* Fe₂Pt₂Pd₅ (010) surface (C2/m, monoclinic), film thickness 3.8 Å: PBEsol WF 5.04 eV
* Ba₈S₇O (P-3m1, trigonal): HSE06 mass density 4.507 g/cm3, mean nearest-neighbour (NN) spacing 3.054 Å, lattice parameter a 8.653 Å, cell parameter along the c axis 7.609 Å, mean bond length at the O site for 6-fold coordination 2.991 Å, mean bond length at the S site for 6-fold coordination 3.163 Å
* Ti₄Ag₃Au₃ (Cmmm, orthorhombic): r2SCAN mass density 10.76 g/cm3, mean nearest-neighbour (NN) spacing 2.791 Å, lattice parameter a 4.824 Å, lattice parameter b 14.67 Å, cell parameter along the c axis 4.823 Å, mean bond length at the Au site for 10-fold coordination 2.848 Å
* Bi2S3 (R-3c), (0001) surface, 12.4 Å film: r2SCAN electron affinity (EA) 3.41 eV